Calculations on *SiH(CH3)3 → *Si(CH3)3 + *H on (CH3)3CN*-precovered Mo(110), 2.9 (CH3)3CN* nm⁻² (1.75 nm² of surface per periodic cell) with harmonic transition-state theory on r2SCAN+rVV10//rev-vdW-DF2 (remark: the same calculation in rev-vdW-DF2 missed its lab check on clean surfaces' barriers; any barrier to entering the layer is left out; the saddle is mainly another motion than the bond's breaking; may be too fast, as any rise to the separated fragments isn't counted) yield a log₁₀ of the reaction probability per gas-surface collision at 300 °C, without blocking by the layer of -5.2. Calculations on a surface Rh atom (bonded to 9 Rh, and to O of the adsorbate; level with the adsorbate-free surface's top heavy atom; one of 3 alike) beside the adsorbed product of the step H2O → OH* + H* (H2O dissociates at a bond to H) on clean (111) surface of rhodium (at a coverage of 1.01/nm²) with PBEsol ΔSCF on r2SCAN+rVV10 geometries (remark: the product may have lower forms) yield a BE(Rh 3d5/2) relative to the Fermi edge with single-line experimental calibration of 306.93 eV and a Rh 3d5/2 chemical shift referenced to the substrate's own Rh 3d5/2 line of -0.29 eV. With LAK on r2SCAN geometries, we obtain for an O atom (bonded to 2 Ga and 1 Zn; 3.21 Å from the defect) at interstitial H (charge -1; as H on metal; nearest metals Ga at 1.7 Å, Ga at 1.8 Å, Ga at 2.8 Å, Ga at 3.0 Å and Ga at 3.6 Å) in amorphous Ga-Zn oxide (Ga:Zn = 5:1) (remark: such values missed their lab check; a learned potential made the glass; usually not the lowest form at this charge; includes a lasting rearrangement of the glass) a ¹⁷O C_Q of 5.87 MHz. With PBE0-D3(BJ)//ωB97X-D3(BJ), we obtain for the product complex of the gas-phase ligand exchange Ni(CH2CHCH2)Cp + Al(N(CH3)2)3 → Ni(N(CH3)2)Cp + Al(CH2CHCH2)(N(CH3)2)2 (singlet state) (remark: not checked against measurements) a 298 K enthalpy referenced to the isolated reactants of -101.4 kJ/mol. Calculations on a B vacancy defect complexed with Si replacing B in cubic BN (charge 0, spin 1, about Cs symmetry, nucleus: Si with 4 N at 1.62 to 1.72 Å, part of the defect, 4.0 Å from the atom with the most spin) with DD-PBE0 on HSE06 geometries (remark: the isotropic part lacks core polarization) yield a Fermi-contact hyperfine coupling a for silicon-29 of -0.68 MHz and an anisotropic ²⁹Si hyperfine constant b (A∥ = a + 2b) of 0.27 MHz. With HSE, we obtain for an O atom (bonded to 2 Si at 1.60 to 1.61 Å with an angle of 162°; 4.4 Å from the defect's centre; 1.8 Å into the amorphous SiO2 from the interface) at a Si dangling bond (backed by three Si, a centre of the Pb family) (charge +1; 1.5 Å into the Si from the interface) in a stack of Si(111) with an overlayer of SiO2 (model 2) (remark: one small model of the interface) an IAO-derived net atomic charge q(O) in the ground state of -0.91 e. With RPBE//rev-vdW-DF2, we obtain for the reaction Ru(Me-amd)2(CO)2* → Ru(Me-amd)(CO)2* + Me-amd* on Ru(0001) precovered with 1.9 Me-amd per nm² (1.59 nm² cell, Me-amd: N,N'-dimethylacetamidinate) an Ea,app (from the gas-phase reactant) of 2.33 eV. Calculations on the band of the Si-O stretch of O bonded to Hf and Si (mixed with the Hf-O stretch of O bonded to Hf and Si; one mode per cell) at the reacting site before the step O-HfI3* + NH3 → O-HfI2(NH2)* + HI (earlier: HfI4 binds at O-H and loses I as HI) on α-cristobalite SiO2(101) with a single-silanol density of 4.9 nm⁻² (cell covering 1.6 square nanometres) with rev-vdW-DF2 yield a mean bond distance of the stretching bonds of 1.633 Å.